Computed values

At the r2SCAN+SOC level, an Ag_{Si} center in ThSi2-type yttrium disilicide [I4_1/amd, tetragonal] (1 out of 20) shows an average DOS within approximately ±0.4 eV of the Fermi level of 0.390 states/eV per atom.